Computed values

At the PBEsol level, tetragonal NiCuAl2 (#123) shows a minimum optical phonon frequency ω_min at the Γ point (imaginary modes negative) of 153.1 cm⁻¹.
At the PBEsol level, trigonal Cd2AsBr (#156) shows a minimum optical phonon frequency ω_min at the Γ point (imaginary modes negative) of 31.87 cm⁻¹.